First-principles data

r²SCAN+rVV10 predicts that Ta2HgAs [P4/nmm] has a theoretical density of 13.56 g/cm³, a formation energy with respect to competing phases of 82 meV/atom, an atomization energy per atom of 5.41 eV atom⁻¹ and an electronic density of states at the Fermi level N(EF) of 0.29 per eV per atom.
r²SCAN gives layered Li2MnO3 [C2/m] a theoretical density of 3.95 g/cm³, a formation energy with respect to competing phases of -83 meV/atom and an atomization energy per atom of 4.74 eV atom⁻¹. As measured, it has a density of 3.9 g/cm³ (monoclinic).